At the r2SCAN level, RhCaBa3O6 [R-3c] shows a volume magnetization μ0M of 0.066 T. According to r2SCAN, cubic Laves phase Al2Pu has a volume magnetization μ0M of 1.12 T and an electron spin polarisation at εF of 55 %.